Relaxed structures from a DFT study of B on Al's site at the As core of the perfect 60° dislocation in AlAs (F-43m)

They can include metastable forms and reference structures, such as a clean host or a free molecule. Learned potentials proposed many of the starting structures, and made any amorphous part.

The defect in the dipole's cell (Al287As288B, charge -2), relaxed in r2SCAN:
576
Lattice="18.933 -19.7561 -0.9002 22.6942 19.7561 0.4501 0 0 16.0645" pbc="T T T"
As 24.8 -0.432 -0.268
As 23.022 -3.709 -0.02
Al 18.328 -2.874 -0.028
Al 25.335 -2.858 -0.018
As 20.88 -6.993 0.146
Al 23.192 -6.171 0.116
As 16.084 -3.746 0.07
As 30.376 -3.413 0.129
As 20.656 -16.868 0.206
Al 23.03 -16.037 0.202
As 23.2 -13.568 0.227
Al 25.565 -12.781 0.235
As 25.623 -10.286 0.209
Al 20.935 -9.456 0.211
Al 27.966 -9.436 0.241
As 27.979 -6.917 0.171
Al 16.265 -6.19 0.221
Al 30.319 -5.973 0.225
Al 16.12 -16.057 0.267
As 16.28 -13.599 0.331
Al 18.582 -12.751 0.264
As 18.628 -10.291 0.266
As 11.015 -0.687 0.258
Al 14.063 -9.494 0.395
As 14.01 -7.065 0.405
Al 11.591 -3.037 0.403
Al 32.945 -2.76 0.404
As 11.775 -10.3 0.525
As 9.359 -3.941 0.535
Al 9.438 -6.351 0.592
As 33.717 -0.405 0.604
As 40.483 -0.43 0.589
Al 36.044 0.411 0.596
As 7.137 -7.069 0.743
As 36.518 2.848 0.786
Al 5.252 -2.83 0.852
Al 34.473 7.04 0.912
Al 8.267 0.239 1.012
Al 1.222 0.451 1.043
Al 32.146 3.95 0.987
As 32.159 6.356 1.024
As 5.785 -0.417 1.076
As 8.863 2.697 1.099
Al 29.84 10.273 1.125
As 29.863 3.248 1.224
Al 11.352 3.453 1.238
As 11.33 6.003 1.223
Al 27.578 7.087 1.249
As 13.675 9.453 1.233
As 27.534 9.515 1.242
Al 30.325 0.864 1.252
As 25.327 6.18 1.327
Al 13.663 6.931 1.292
As 20.689 9.448 1.332
Al 16.025 10.277 1.3
Al 22.999 10.294 1.311
As 16.096 12.763 1.291
As 23.066 12.756 1.329
Al 18.456 13.573 1.34
Al 25.371 13.63 1.29
As 25.606 16.079 1.344
As 16.247 2.838 1.425
Al 25.486 3.725 1.391
As 18.413 6.148 1.37
Al 20.726 6.982 1.369
As 18.669 16.038 1.39
Al 21.046 16.889 1.405
As 14.381 -0.529 1.502
As 23.228 2.858 1.483
Al 18.562 3.679 1.461
Al 16.636 0.382 1.615
As 21.359 -0.439 1.718
As 28.272 -0.346 1.723
Al 23.633 0.416 1.715
As 19.513 -3.715 2.003
As 26.625 -3.65 2.03
Al 14.873 -2.918 2.041
Al 21.798 -2.879 1.96
As 24.404 -6.98 2.138
Al 19.701 -6.17 2.147
Al 28.967 -2.719 2.058
Al 19.54 -16.034 2.225
Al 22.047 -12.742 2.236
As 22.104 -10.273 2.221
Al 24.437 -9.457 2.208
As 17.418 -7.014 2.23
Al 26.733 -6.126 2.157
As 17.212 -16.9 2.264
As 19.718 -13.573 2.265
As 29.125 -10.328 2.265
Al 17.48 -9.466 2.28
As 31.486 -6.89 2.26
Al 15.17 -12.753 2.354
As 15.195 -10.31 2.39
Al 12.85 -6.272 2.423
Al 33.872 -6.138 2.396
As 12.687 -3.856 2.409
As 34.048 -3.665 2.436
Al 10.61 -9.513 2.541
Al 36.481 -2.865 2.503
Al 32.547 0.664 2.521
As 10.577 -7.096 2.591
As 37.062 -0.446 2.62
Al 39.419 0.419 2.617
Al 8.456 -3.12 2.722
Al 6.054 -6.213 2.771
Al 35.467 3.76 2.81
As 6.144 -3.779 2.867
As 33.186 3.019 2.942
As 35.573 6.197 2.898
As 2.319 -0.404 3.038
As 9.018 -0.752 3.095
Al 4.696 0.44 3.072
As 5.242 2.872 3.104
Al 7.682 3.593 3.111
As 7.792 6.096 3.141
Al 31.015 7.094 3.065
As 30.988 9.51 3.115
As 28.723 6.314 3.249
Al 10.16 6.9 3.212
Al 12.511 10.338 3.221
As 12.662 2.73 3.282
Al 28.791 3.886 3.298
As 14.886 6.129 3.323
Al 24.178 7.001 3.337
As 17.2 9.444 3.317
As 24.126 9.458 3.314
Al 19.532 10.272 3.338
Al 26.405 10.336 3.252
As 19.607 12.74 3.344
As 26.44 12.773 3.29
Al 21.939 13.585 3.343
Al 13.133 0.265 3.434
As 26.606 2.904 3.422
Al 14.991 3.642 3.395
As 21.889 6.157 3.383
Al 17.22 6.966 3.364
As 22.169 16.044 3.394
Al 24.516 16.92 3.371
As 19.77 2.855 3.491
Al 22.058 3.697 3.474
As 17.867 -0.444 3.67
Al 20.143 0.405 3.681
Al 27.108 0.495 3.697
As 24.853 -0.421 3.755
As 23.025 -3.705 3.997
Al 18.307 -2.877 3.98
Al 25.341 -2.855 3.999
Al 23.193 -6.169 4.132
As 16.057 -3.747 4.074
As 30.359 -3.425 4.137
As 20.667 -16.871 4.22
Al 23.039 -16.039 4.216
As 23.204 -13.569 4.241
Al 25.568 -12.786 4.245
As 25.624 -10.29 4.222
Al 20.934 -9.455 4.228
As 20.88 -6.992 4.163
As 27.976 -6.921 4.186
Al 16.251 -6.191 4.234
Al 30.314 -5.976 4.237
Al 16.107 -16.06 4.281
As 16.275 -13.6 4.349
Al 18.579 -12.752 4.281
As 18.626 -10.291 4.283
Al 27.966 -9.438 4.256
Al 14.051 -9.494 4.41
As 13.993 -7.063 4.418
Al 32.901 -2.746 4.423
As 11.117 -0.635 4.357
As 11.759 -10.296 4.531
Al 11.613 -3.014 4.455
Al 9.456 -6.372 4.649
As 40.517 -0.441 4.604
As 33.513 -0.337 4.565
Al 35.925 0.426 4.602
As 9.436 -3.989 4.738
As 7.138 -7.057 4.758
As 36.493 2.851 4.799
Al 5.182 -2.839 4.901
Al 34.46 7.036 4.923
Al 32.152 3.895 4.998
As 32.154 6.313 5.044
As 5.755 -0.424 5.092
Al 8.194 0.33 5.085
Al 1.244 0.446 5.054
As 8.857 2.749 5.139
Al 29.837 10.285 5.141
As 11.332 6.01 5.24
Al 27.563 7.115 5.241
As 13.676 9.456 5.25
As 27.527 9.535 5.246
As 29.913 3.072 5.279
Al 11.359 3.462 5.258
As 25.322 6.18 5.344
Al 13.665 6.936 5.309
As 20.685 9.447 5.35
Al 16.027 10.275 5.317
Al 22.994 10.29 5.328
As 16.102 12.757 5.308
As 23.053 12.751 5.348
Al 25.357 13.618 5.315
As 16.251 2.843 5.441
Al 25.473 3.724 5.43
As 18.414 6.15 5.387
Al 20.727 6.981 5.387
Al 18.462 13.568 5.355
As 18.683 16.03 5.402
As 25.552 16.072 5.385
Al 21.061 16.882 5.413
As 14.413 -0.525 5.538
As 23.217 2.857 5.498
Al 18.565 3.683 5.477
Al 16.658 0.39 5.642
As 21.351 -0.442 5.723
As 28.282 -0.38 5.747
Al 23.624 0.413 5.714
As 19.499 -3.714 6.013
As 26.624 -3.658 6.049
Al 21.789 -2.88 5.972
Al 14.901 -2.916 6.077
Al 28.973 -2.749 6.084
Al 19.542 -16.039 6.235
As 22.105 -10.276 6.236
Al 24.439 -9.464 6.224
As 17.409 -7.01 6.244
As 24.403 -6.986 6.153
Al 19.694 -6.169 6.161
Al 26.731 -6.132 6.173
As 17.212 -16.903 6.271
As 19.72 -13.577 6.278
Al 22.049 -12.744 6.251
As 29.127 -10.323 6.282
Al 17.476 -9.462 6.295
As 31.488 -6.883 6.275
Al 15.169 -12.746 6.371
As 15.188 -10.301 6.407
Al 12.854 -6.263 6.448
Al 33.876 -6.133 6.404
As 34.058 -3.659 6.428
Al 30.183 0.92 6.444
As 12.721 -3.844 6.452
Al 36.493 -2.864 6.512
Al 10.62 -9.528 6.572
As 10.594 -7.122 6.639
As 37.057 -0.441 6.581
Al 39.417 0.417 6.604
Al 32.698 0.643 6.701
Al 6.053 -6.218 6.791
Al 8.453 -3.113 6.826
Al 35.484 3.774 6.836
As 6.141 -3.783 6.889
As 35.57 6.214 6.917
As 33.202 3.037 6.985
As 9.02 -0.74 7.109
As 2.311 -0.404 7.065
Al 4.686 0.443 7.096
As 5.243 2.875 7.123
Al 7.678 3.624 7.146
Al 31.013 7.104 7.069
As 30.991 9.518 7.126
Al 28.781 3.972 7.24
As 7.79 6.117 7.165
As 28.705 6.378 7.236
Al 10.163 6.906 7.231
Al 12.513 10.343 7.239
As 12.664 2.732 7.299
As 14.885 6.13 7.339
As 17.198 9.443 7.335
As 24.126 9.459 7.332
Al 26.409 10.323 7.277
As 26.441 12.762 7.311
Al 13.128 0.267 7.444
As 26.629 2.885 7.427
Al 14.993 3.643 7.411
As 21.892 6.156 7.401
Al 17.219 6.966 7.382
Al 24.181 7.004 7.354
Al 19.529 10.27 7.357
As 19.601 12.738 7.365
Al 21.931 13.581 7.365
As 22.148 16.041 7.423
Al 24.483 16.923 7.407
As 19.77 2.856 7.51
Al 22.058 3.695 7.494
As 17.883 -0.441 7.694
Al 20.159 0.407 7.701
Al 27.055 0.439 7.709
As 24.799 -0.433 7.763
As 23.019 -3.711 8.007
Al 18.316 -2.875 8.006
Al 25.333 -2.859 8.012
Al 23.19 -6.172 8.145
As 16.068 -3.743 8.113
As 20.66 -16.872 8.238
Al 23.034 -16.038 8.233
As 25.625 -10.289 8.244
Al 20.934 -9.456 8.241
As 20.878 -6.994 8.175
As 27.98 -6.917 8.203
As 30.377 -3.413 8.16
Al 16.121 -16.058 8.296
As 23.202 -13.568 8.259
Al 18.582 -12.751 8.293
Al 25.568 -12.785 8.274
As 18.627 -10.291 8.294
Al 27.967 -9.437 8.275
Al 16.255 -6.187 8.256
Al 30.32 -5.972 8.257
As 16.281 -13.599 8.36
Al 14.054 -9.48 8.433
As 13.995 -7.049 8.447
Al 32.948 -2.76 8.435
As 11.116 -0.628 8.384
Al 11.609 -3.01 8.489
As 11.765 -10.279 8.571
As 33.719 -0.404 8.636
As 40.483 -0.433 8.62
Al 36.046 0.412 8.625
Al 9.457 -6.365 8.681
As 7.141 -7.062 8.777
As 9.433 -3.982 8.839
As 36.518 2.85 8.814
Al 5.181 -2.837 8.919
Al 34.469 7.056 8.949
Al 32.146 3.954 9.02
As 5.753 -0.424 9.108
Al 8.187 0.335 9.098
Al 1.22 0.447 9.073
As 32.159 6.361 9.057
As 8.856 2.752 9.16
Al 29.84 10.279 9.16
Al 30.324 0.867 9.281
As 29.863 3.251 9.257
Al 11.359 3.462 9.277
As 11.332 6.01 9.257
Al 13.665 6.937 9.326
Al 27.579 7.087 9.282
As 13.677 9.457 9.266
As 27.535 9.514 9.274
Al 16.027 10.279 9.334
Al 22.993 10.289 9.346
As 16.098 12.764 9.325
Al 25.357 13.621 9.33
Al 25.486 3.725 9.424
As 18.413 6.149 9.403
As 25.327 6.179 9.36
Al 20.725 6.981 9.402
As 20.685 9.446 9.366
As 23.054 12.751 9.366
Al 18.459 13.573 9.375
As 18.676 16.038 9.426
As 25.552 16.074 9.405
Al 21.056 16.886 9.445
As 16.248 2.841 9.458
As 23.228 2.858 9.516
Al 18.563 3.681 9.494
As 14.409 -0.527 9.55
Al 16.656 0.387 9.657
Al 23.633 0.415 9.747
As 21.36 -0.439 9.751
As 28.272 -0.344 9.755
As 19.516 -3.715 10.03
Al 21.8 -2.879 9.989
As 26.625 -3.649 10.06
Al 14.882 -2.915 10.107
Al 28.967 -2.718 10.088
Al 24.438 -9.457 10.24
As 24.404 -6.979 10.168
Al 19.701 -6.171 10.177
Al 26.733 -6.125 10.188
As 17.213 -16.901 10.293
Al 19.541 -16.035 10.254
As 19.719 -13.573 10.294
Al 22.048 -12.742 10.268
As 22.104 -10.273 10.251
As 29.125 -10.329 10.3
Al 17.482 -9.467 10.309
As 17.419 -7.016 10.258
As 31.486 -6.89 10.293
Al 15.171 -12.753 10.383
As 15.196 -10.31 10.417
Al 33.872 -6.138 10.429
Al 12.845 -6.247 10.475
As 12.69 -3.826 10.509
As 34.048 -3.665 10.468
Al 36.481 -2.865 10.535
Al 10.612 -9.501 10.607
Al 39.42 0.419 10.649
Al 32.546 0.665 10.551
As 10.578 -7.083 10.693
As 37.063 -0.446 10.651
Al 6.056 -6.212 10.806
Al 35.468 3.759 10.838
As 6.14 -3.779 10.907
Al 8.45 -3.109 10.938
As 35.574 6.196 10.925
As 33.187 3.02 10.973
As 9.02 -0.735 11.115
As 2.304 -0.403 11.076
Al 4.673 0.446 11.104
As 5.238 2.873 11.14
Al 31.016 7.098 11.099
As 30.991 9.515 11.15
Al 7.679 3.595 11.181
As 7.791 6.096 11.19
Al 10.161 6.898 11.25
As 12.662 2.731 11.318
Al 28.791 3.89 11.331
As 28.724 6.318 11.283
As 24.128 9.46 11.347
Al 12.511 10.338 11.255
Al 26.406 10.337 11.284
As 26.442 12.774 11.325
Al 14.991 3.643 11.428
As 14.886 6.13 11.355
As 21.89 6.158 11.416
Al 17.22 6.967 11.398
Al 24.179 7.002 11.369
As 17.2 9.444 11.351
Al 19.532 10.272 11.374
As 19.606 12.74 11.381
Al 21.939 13.584 11.385
As 22.169 16.043 11.447
Al 24.516 16.918 11.445
Al 13.128 0.265 11.457
As 19.771 2.857 11.524
As 26.607 2.906 11.455
Al 22.059 3.699 11.507
As 17.876 -0.443 11.711
Al 20.15 0.408 11.717
Al 27.109 0.497 11.729
As 24.854 -0.419 11.788
As 23.028 -3.703 12.027
Al 18.329 -2.876 12.015
Al 25.343 -2.854 12.03
As 16.089 -3.754 12.111
As 20.883 -6.992 12.193
As 27.975 -6.921 12.218
Al 23.194 -6.167 12.163
As 30.357 -3.425 12.169
As 20.662 -16.867 12.254
Al 16.107 -16.062 12.311
Al 23.033 -16.037 12.251
As 23.201 -13.568 12.275
Al 18.58 -12.753 12.31
Al 25.565 -12.781 12.285
As 18.629 -10.292 12.312
As 25.622 -10.287 12.257
Al 20.936 -9.455 12.258
Al 27.965 -9.438 12.289
Al 16.262 -6.197 12.268
Al 30.313 -5.977 12.27
As 16.277 -13.602 12.377
Al 14.059 -9.499 12.441
As 14.006 -7.069 12.448
As 11.106 -0.6 12.408
Al 32.899 -2.745 12.454
As 11.773 -10.316 12.568
Al 11.553 -2.991 12.557
As 40.513 -0.439 12.64
As 33.511 -0.337 12.596
Al 35.925 0.424 12.633
Al 9.439 -6.291 12.74
As 7.146 -7.049 12.793
As 36.494 2.848 12.827
Al 5.247 -2.841 12.97
Al 32.153 3.894 13.03
Al 34.466 7.021 12.956
As 9.341 -3.892 13.056
As 5.729 -0.416 13.117
Al 8.17 0.255 13.131
Al 1.238 0.452 13.094
As 32.156 6.311 13.075
As 8.85 2.69 13.2
Al 29.844 10.292 13.175
As 29.913 3.073 13.311
Al 11.348 3.441 13.299
As 11.328 5.996 13.275
Al 13.66 6.929 13.343
Al 27.565 7.122 13.275
As 13.674 9.451 13.283
As 27.533 9.544 13.279
As 16.099 12.755 13.341
As 18.415 6.151 13.419
As 25.325 6.186 13.376
Al 20.728 6.983 13.42
As 20.69 9.449 13.384
Al 16.025 10.272 13.35
Al 23 10.294 13.363
As 23.065 12.756 13.386
Al 18.459 13.568 13.389
Al 25.372 13.623 13.355
As 18.676 16.03 13.438
As 25.603 16.074 13.449
As 16.251 2.842 13.473
As 23.219 2.86 13.531
Al 18.566 3.683 13.509
Al 25.475 3.729 13.463
Al 21.052 16.884 13.455
As 14.406 -0.53 13.567
Al 16.652 0.389 13.676
Al 23.627 0.417 13.748
As 21.356 -0.439 13.758
As 28.282 -0.379 13.779
As 19.514 -3.714 14.049
Al 21.799 -2.878 14.007
As 26.623 -3.657 14.081
Al 14.925 -2.915 14.098
Al 28.973 -2.748 14.116
As 24.402 -6.982 14.186
Al 19.703 -6.17 14.194
Al 26.73 -6.13 14.206
As 17.209 -16.9 14.304
Al 19.538 -16.035 14.269
As 19.717 -13.574 14.311
Al 22.047 -12.743 14.284
As 22.103 -10.274 14.269
As 29.125 -10.327 14.314
Al 17.483 -9.466 14.327
Al 24.436 -9.459 14.256
As 17.421 -7.015 14.276
As 31.486 -6.885 14.307
Al 15.173 -12.753 14.401
As 15.198 -10.31 14.435
Al 33.873 -6.134 14.437
Al 12.866 -6.276 14.476
As 12.757 -3.856 14.473
As 34.052 -3.659 14.46
Al 36.484 -2.862 14.544
Al 30.182 0.922 14.475
Al 10.626 -9.545 14.596
As 37.053 -0.44 14.615
Al 39.414 0.42 14.639
As 10.61 -7.143 14.661
Al 32.695 0.641 14.733
Al 6.114 -6.148 14.823
As 6.417 -3.691 14.918
B 8.457 -3.142 14.898
Al 35.487 3.764 14.867
As 35.576 6.2 14.947
As 33.203 3.035 15.016
As 8.9 -1.04 15.081
As 2.309 -0.399 15.101
Al 4.688 0.442 15.14
Al 31.015 7.1 15.101
As 5.236 2.875 15.158
Al 7.672 3.609 15.181
As 7.789 6.106 15.199
As 30.994 9.514 15.157
As 12.659 2.71 15.334
Al 28.781 3.972 15.272
As 28.706 6.378 15.269
Al 10.16 6.9 15.262
Al 12.511 10.34 15.271
Al 26.432 10.354 15.309
As 26.492 12.805 15.344
Al 14.988 3.63 15.444
As 14.882 6.12 15.371
As 21.899 6.164 15.433
Al 17.216 6.961 15.414
Al 24.188 7.017 15.387
As 17.197 9.44 15.368
As 24.145 9.478 15.364
Al 19.529 10.27 15.389
As 19.603 12.738 15.397
Al 21.934 13.584 15.398
Al 24.49 16.927 15.442
Al 13.076 0.235 15.457
As 19.773 2.86 15.542
As 26.629 2.886 15.459
Al 22.061 3.701 15.526
As 22.153 16.044 15.456
As 17.882 -0.44 15.726
Al 20.159 0.41 15.734
Al 27.056 0.44 15.741
